Simulation summary

At the r2SCAN+rVV10 level, a 4-layer stack of H-MoTe2 in AbA BcB CbC AcA stacking (sites labeled bottom to top, uppercase for anions and lowercase for cations) (remark: not checked against measurements) shows an interlayer binding energy per interface of 21.96 meV/Å^2, a Δφ (electrostatic potential in vacuum, above minus below) of 0.0 mV and an out-of-plane dipole moment per unit area P_2D (positive upward) of 0.000 pC/m.
According to optB86b-vdW, an antiparallel bilayer of GaSe sliding from AbbA BaaB to AbbA CbbC stacking (sites labeled bottom to top, uppercase for anions and lowercase for cations) (remark: not checked against measurements; sensitive to the choice of valence shells) has an interlayer binding energy (in AbbA CbbC stacking) of 18.69 meV/Å², a sliding barrier (out of AbbA CbbC stacking) of 15.71 meV per unit cell, a sliding barrier per area (out of AbbA CbbC stacking) of 1.274 meV/Å², a sliding barrier (out of AbbA BaaB stacking) of 13.08 meV per unit cell and a peak interlayer shear stress (out of AbbA CbbC stacking) of 300 MPa.
According to DFT (LDA), a 5-layer stack of BN in Ab Bc Ca Ab Bc stacking (sites labeled bottom to top, uppercase for anions and lowercase for cations) (remark: not checked against measurements; the LDA lacks long-range dispersion) has an interlayer binding energy per interface of 10.27 meV/Å^2.
At the r2SCAN+rVV10 level, monolayer WS2 on a polar monolayer of CuGaP2Se6 (2×2 on 1×1 cells, the polar layer strained to fit, the polar layer's dipole away from WS2, which lies on its side without the Cu) (remark: not checked against measurements) shows an interlayer E_bind of 16.24 meV/Å^2, a van der Waals gap (distance between facing atomic planes) of 3.430 angstrom, an electrostatic potential step ΔV (upper minus lower vacuum) of -0.382 V and an electron transfer to WS₂ from the polar layer of 1.00 ×10¹² cm⁻².
According to optB86b-vdW, parallel-stacked bilayer WSe₂ along the AbA BcB → AbA CaC sliding path (sites labeled bottom to top, uppercase for anions and lowercase for cations) (remark: not checked against measurements; sensitive to the choice of valence shells) has an interlayer E_bind of 24.60 meV/Å^2, an interlayer slip barrier of 15.81 meV per unit cell, an interlayer sliding barrier per unit area of 1.680 meV/Å^2 and a peak shear stress between the layers of 447 MPa.
According to DFT (LDA), a stack of α-In2Se3-type Ga2Se3 (fourfold side down), α-In2Se3-type Ga2Se3 (fourfold side up) and α-In2Se3-type Ga2Se3 (fourfold side up) (bottom to top) in AbBcA BaCcB CbAaC stacking (sites labeled bottom to top, uppercase for anions and lowercase for cations) (remark: not checked against measurements; rough, as the gap is nearly or fully closed; the LDA lacks long-range dispersion) has an interlayer binding energy per interface of 10.16 meV/Å^2.
According to rev-vdW-DF2, an antiparallel bilayer of PtSe2 on GaSe sliding from AbbA BaC to AbbA CbA stacking (bottom-up stacking notation, uppercase anions, strained into a commensurate 1×1 cell) (remark: not checked against measurements; sensitive to the choice of valence shells) has an interlayer binding energy (in AbbA CbA stacking) of 17.80 meV/Å², a sliding barrier (out of AbbA CbA stacking) of 22.58 meV per unit cell, a sliding barrier per area (out of AbbA CbA stacking) of 1.857 meV/Å², a sliding barrier (out of AbbA BaC stacking) of 13.48 meV per unit cell and a peak interlayer shear stress (out of AbbA CbA stacking) of 438 MPa.
At the DFT (LDA) level, a bilayer of WSSe (S-W-Se from the bottom) on MoSSe (S-Mo-Se from the bottom) sliding from AbA BcB to AbA CaC stacking (bottom-up stacking notation, uppercase anions, strained into a commensurate 1×1 cell) (remark: not checked against measurements; the LDA lacks long-range dispersion) shows an interlayer binding energy (in AbA BcB stacking) of 13.05 meV/Å².
At the DFT (LDA) level, a 5-layer stack of MoS2 in AbA BaB AcA BaB AbA stacking (sites lettered from the bottom, anions in capitals) (remark: not checked against measurements; the LDA lacks long-range dispersion) shows an interlayer binding energy per interface of 12.73 meV/Å^2.
At the DFT (LDA) level, a 5-layer stack of WS2 in AbA BcB CaC AcA CbC stacking (sites labeled bottom to top, uppercase for anions and lowercase for cations) (remark: not checked against measurements; the LDA lacks long-range dispersion) shows an interlayer binding energy per interface of 12.24 meV/Å^2.
According to optB86b-vdW, a parallel bilayer of Bi2Se3 on InSe sliding from AbbA BcAbC to AbbA CaBcA stacking (sites lettered from the bottom, anions in capitals, strained to a common lattice) (remark: not checked against measurements; sensitive to the choice of valence shells) has an interlayer binding energy (in AbbA CaBcA stacking) of 20.30 meV/Å², a sliding barrier (out of AbbA CaBcA stacking) of 25.04 meV per unit cell, a sliding barrier per area (out of AbbA CaBcA stacking) of 1.735 meV/Å², a sliding barrier (out of AbbA BcAbC stacking) of 20.92 meV per unit cell and a peak interlayer shear stress (out of AbbA CaBcA stacking) of 363 MPa.
At the DFT (LDA) level, 2L-PtS₂ (antiparallel, AbC AcB → AbC BaC sliding) (ε_biaxial = +2%, registry given bottom first, anions in caps) (remark: not checked against measurements; the LDA lacks long-range dispersion) shows an interlayer E_bind of 15.48 meV/Å^2.